First-principles data

When AlCs₃Ge₂O₇ in C2/c is calculated with r2SCAN shifted to the HSE06 gap, the photon energy at which the direct absorption coefficient reaches 1 μm⁻¹ is 5.62 eV, the computed onset energy in excess of the band gap Eg is 0.32 eV, the photon energy at which the direct absorption coefficient reaches 10 μm⁻¹ is 6.77 eV, the optical absorption coefficient for vertical transitions at a wavelength of 589 nm is 0.00 per μm and the maximum theoretical PV efficiency for a 0.5-micrometer-thick absorber (direct absorption only) is 0.0 %.
When Sr₃Sc₄O₉ (strontium scandium oxide) in R3 is calculated with r2SCAN shifted to the HSE06 gap, the photon energy at which the direct absorption coefficient reaches 1 μm⁻¹ is 5.19 eV, the computed onset energy in excess of the band gap Eg is 0.12 eV, the photon energy at which the direct absorption coefficient reaches 10 μm⁻¹ is 5.35 eV, the optical absorption coefficient for vertical transitions at a wavelength of 589 nm is 0.00 per μm and the maximum theoretical PV efficiency for a 0.5-micrometer-thick absorber (direct absorption only) is 0.0 %.